crystal	space group	case	functional	remark	work function [eV]	measured
Zr2V3Ru	P63/mmc	(10-10) surface, 9.0 Å film	SG4	-	3.47	-
Ag8Al	I4/mmm	(100) surface, 17.1 Å film	AM05	-	3.93	-
HfCu2	P6/mmm	(10-11) surface, 15.6 Å film	PBEsol	-	4.24	-
W3CrB4	Imm2	(100) surface, 7.7 Å film	PBEsol	-	4.74	-
AuCu2Zn(100) surface	I4/mmm	d_slab = 7.5 Å	HSE06	-	4.33	-
double perovskite Ca2CrSbO6(010) surface	-	d_slab = 11.0 Å	PBEsol	-	4.49	-
PdAuAl4	-	(101) thin film, thickness ≈ 14 Å, indexed as {111} in the underlying cubic cell, Ga substituted for the outermost Al	HSE06	-	4.43	-
Co2Pt3Ni4(001) surface	C2/m	d_slab = 11.1 Å	r2SCAN	-	4.89	-
SrHgO2(10-10) surface	R-3m	d_slab = 11.0 Å	PBEsol	-	3.81	-
TiV5	Cmmm	(100) surface, 6.5 Å film	LDA	-	4.98	-
Sn5Se5S(100) surface	C2/m	d_slab = 6.1 Å	PBEsol	-	4.78	-
YAg2In	Fm-3m	(110) surface, 9.7 Å film	r2SCAN	-	3.88	-
Y6RhZn5(010) surface	Cmmm	d_slab = 22.2 Å	HISS	-	3.61	-
Hf2TaS3Te3	-	Sb on the Te site (Sb_Te) (site 2 of 3) in a sheet, 1 out of 9	HSE12s	-	4.76	-
Ti2MoAl3	-	(100) thin film, thickness: approx. 8 Å, indexing: ordered cell	TM	-	4.22	-
Hg	P63/mmc	(0001) surface, 13.3 Å film	HSE06	doubtful	4.42	Hg (solid, R-3m): work function 4.43 eV (polycrystal, 173 K)
BaSbAs(11-20) surface	P3m1	d_slab = 12.0 Å	LDA	-	3.45	-
PdNiP	-	(100) thin film, thickness: approx. 14 Å, indexing: ordered cell	r2SCAN	-	5.14	-
Ir7Rh2(10-10) surface	P-31m	d_slab = 8.1 Å	LDA	-	5.22	-
La6GaSn2(10-10) surface	P-62m	d_slab = 14.1 Å	AM05	-	1.61	-
SrMgZn	P4/nmm	(101) surface, 7.9 Å film	HSE03	-	3.33	-
Zr2Al3	Fdd2	(100) surface, 9.6 Å film	PBEsol	-	3.92	-
ZrAu2Ga(110) surface	Fm-3m	d_slab = 9.3 Å	r2SCAN	-	4.66	-
La3ScZn4(110) surface	P4/mmm	d_slab = 12.3 Å	HSE06	-	3.15	-
MgCu2In(10-10) surface	P63/mmc	d_slab = 11.3 Å	LDA	-	4.25	-
LiNi2Si	Fm-3m	(110) surface, 9.7 Å film	r2SCAN+rVV10	-	4.07	-
SrCaInN	Cmcm	(001) surface, 4.9 Å film	LDA	-	2.10	-
Ta2Al(101) surface	I4/mcm	d_slab = 5.9 Å	r2SCAN	-	4.21	-
V5Si3	I4/mcm	(101) surface, 10.4 Å film	PBEsol	-	4.33	-
SrAuZn2Sn(100) surface	I4mm	d_slab = 4.4 Å	r2SCAN	-	3.26	-
TaPdZn2(110) surface	P4/mmm	d_slab = 10.1 Å	MS-PBEl	-	4.40	-
In3Se2S2(010) surface	C2/m	d_slab = 3.9 Å	PBEsol	-	5.40	-